Computed values

Q: What does r2SCAN+U give for Na₂UMoO₆ (P2₁/c, No. 14)?
A: The energy above hull is 81 meV/atom and the density is 6.24 g/cm³.

Q: What does r²SCAN give for Li₂MgHfO₄ (I-4m2, No. 119)?
A: The electron effective mass is 0.62 electron masses.